Formula, Space group, Theory, Bulk modulus K [GPa]
SnGeTe2, Pm, r2SCAN+rVV10, 35